- monoclinic Bi$_{2}$Ba$_{4}$S (110) surface (C2/m), 8.9 Å slab: r2SCAN E$_{surf}$ 0.38 J m-2
- MgScZr2 (P4mm), (110) surface, 8.9 Å film: r2SCAN mean nearest-neighbour distance 3.052 Å, film thickness (nucleus to nucleus) 6.964 Å, shortest interatomic distance 2.959 Å
- trigonal In$_{4}$FeTi$_{7}$N$_{4}$ (P$\bar{3}$m1), middle dopant pair: PBEsol+DMFT largest long-lived d-shell local moment in the paramagnetic state 1.784 Bohr magnetons, largest instantaneous d-electron local moment 2.330 Bohr magnetons
- Al2C (P-3m1), Sn substituting for Al, 1 in 18: r2SCAN DOS within ~0.4 eV of E$_{F}$ 0.128 states/eV per atom
- Ga8PAs4Sb3 (Cm), neutral P-on-Sb antisite (site 1 of 3), 32-atom cell, from the pure elements: BEEF-vdW (remark: doubtful: it includes the strain energy of another functional's geometry) formation energy -0.75 eV
- C54 titanium digermanide (001) surface (Fddd), 6.5 Å slab: WC DOS within ~0.2 eV of E$_{F}$ 1.054 states/eV per atom
- BeCN2 (I-4m2): PET-MAD-S 1.6 (machine-learned potential) elastic stiffness coefficient c$_{44}$ 1.27 GPa, isotropic Poisson ratio (VRH) 0.408
- hexagonal SnAuCu$_{6}$ (P$\bar{6}$m2): r2SCAN formation energy 0.00 eV per atom